| Formula | Space group | Case | Method | Relative energy ΔE_PBEsol referenced to the lower-energy structure reported for the trial [meV per atom] |
|---|---|---|---|---|
| orthorhombic intermetallic YPt | Cmcm, No. 63 | compare: structure | PBEsol against the same structure relaxed again | 12 |
| Li3Sb | Fm-3m | compare: structure | PBEsol against the same structure relaxed again | -13 |